crystal & space group & case & theory & result \\
\hline
In7Ag12Ba2 & P-6 & - & r²SCAN & density 8.35 g/cm³; energy above competing phases 46 meV/atom; cohesive energy 2.82 eV/atom; states at Fermi level 0.29 per eV per atom \\
Ni2HfSi & P63/mmc & - & GGA-PBEsol & density 10.09 g/cm³; energy above competing phases 50 meV/atom; states at Fermi level 0.72 per eV per atom \\
IrOsSc2 & Fm-3m & - & GGA-PBEsol & density 12.20 g/cm³; energy above competing phases 17 meV/atom; states at Fermi level 0.49 per eV per atom \\
CuNdSrS3 & Pnma & - & r²SCAN & density 4.96 g/cm³; energy above competing phases -21 meV/atom \\
Cu9Mn3Gd2P7 & P-6 & - & r²SCAN & density 7.05 g/cm³; energy above competing phases -15 meV/atom; cohesive energy 4.21 eV/atom; states at Fermi level 0.08 per eV per atom \\
GaSc3O6 & R-3 & non-spin-polarized & r²SCAN & density 4.39 g/cm³; cohesive energy 6.60 eV/atom \\
InCuSeS & I212121 & - & r2SCAN+rVV10 & density 5.34 g/cm³; energy above competing phases 4 meV/atom; cohesive energy 3.72 eV/atom \\
RbAsH2 & Pmmn & - & r2SCAN+rVV10 & density 2.86 g/cm³; energy above competing phases 6 meV/atom; cohesive energy 2.44 eV/atom \\